[GGA-PBEsol] Cs2NaErF6 in I4/mmm, Rb-for-Cs substitution, 1/6 substitution (remark: not the ground state; doubtful: the cells may be in different spin or electronic states, so their differences needn't come from the stated change): energy of substitution = -0.6 eV
[r²SCAN+rVV10] Zn2Mo3O8 in P63mc, Pb-for-Mo substitution, 1/6 substitution (remark: doubtful: the cells may differ in a second way, such as a distortion that only some of them made, so their differences needn't come from the stated change): energy of substitution = 5.0 eV
[GGA-PBEsol] Cu4Sn3Bi in Pmm2, Cd-for-Bi substitution, 1/4 substitution: energy of substitution = -0.1 eV
[GGA-PBEsol] Ba5CrN5 in C2/m, Si-for-N substitution (site 1 of 3), 1/20 substitution: energy of substitution = 2.3 eV
[GGA-PBEsol] SrTa4O11 in P6322, Mo-for-Ta substitution (site 2 of 2), 1/8 substitution: energy of substitution = 3.8 eV
[r²SCAN+rVV10] InAlSb2 in R3m, Pb substituting for In, under -1% of biaxial strain in the (0001) plane ({111} on the underlying cubic axes), 1 in 7 (remark: doubtful: it includes the strain energy of another functional's geometry): energy of substitution = 1.1 eV
[HSE] In5Ga2P3Sb4 in Cm, Si substituting for In (site 3 of 5), 1 in 15 (remark: doubtful): energy of substitution = 0.8 eV
[HSE] La6SiGe2Se3 in P-1, Sb-for-Ge substitution, 1/6 substitution (remark: doubtful: it includes the strain energy of another functional's geometry): energy of substitution = -1.2 eV
[LDA] Tl2Pd3Se4 in Fmmm, In substituting for Tl, 1 in 8 (remark: doubtful: it includes the strain energy of another functional's geometry): energy of substitution = 0.3 eV
[GGA-PBEsol] orthorhombic CaTiO3 in Pnma, Y-for-Ca substitution, 1/8 substitution: energy of substitution = -1.0 eV
[MACE-MPA-0+D3(BJ) (machine-learned potential)] AgGaSe2 in P-4m2, Cd-for-Ga substitution, 1/8 substitution: energy of substitution = 0.5 eV
[LDA] Cu in Fm-3m, Cr substituting for Cu, 1 in 27 (remark: doubtful: it includes the strain energy of another functional's geometry): energy of substitution = 2.2 eV
[r²SCAN+D3(BJ)+SOC] Zr2Ir3PtSi4 in C222, Ti substituting for Zr, 1 in 6 (remark: doubtful: it includes the strain energy of another functional's geometry): energy of substitution = 1.3 eV
[LDA] Cd2In3AlO8 in R-3m, Ge-for-In substitution, 1/6 substitution (remark: doubtful: it includes the strain energy of another functional's geometry): energy of substitution = 0.2 eV
[HSE] La3TiBi5 in P63/mcm, Sc-for-La substitution, 1/12 substitution: energy of substitution = 1.5 eV
[HSE] MgBi2O6 in P42/mnm, Sb substituting for Bi, 1 in 8: energy of substitution = -2.6 eV
[r²SCAN] Ti5Ta3N4 in P4mm, Zr substituting for Ti (site 1 of 5), 1 in 20: energy of substitution = 0.7 eV
[HSE] Mg5Zn in R32, Hg-for-Zn substitution, 1/8 substitution: energy of substitution = -0.6 eV
[r²SCAN] Ni2Zr2Ge3 in P21/m, Au substituting for Ni, 1 in 8: energy of substitution = 1.2 eV
[r²SCAN] Ga3AlP3As in Pmm2, Se substituting for P (site 3 of 6), 1 in 12: energy of substitution = 1.0 eV
[r²SCAN] Tl3TeO3F3 in R3, Zn-for-Tl substitution (next to 3 F and 3 O), 1/9 substitution: energy of substitution = 0.3 eV
[GGA-PBEsol] CsPH in P1, Rb-for-Cs substitution (10-fold site), 1/12 substitution: energy of substitution = 0.2 eV
[LDA] SrPd4In in F-43m, Cu-for-Pd substitution, 1/16 substitution (remark: doubtful: it includes the strain energy of another functional's geometry): energy of substitution = 0.4 eV
[PET-OMat-S (machine-learned potential)] Cu2ZnGeTe4 in I-42m, Hg substituting for Cu, 1 in 8: energy of substitution = 0.4 eV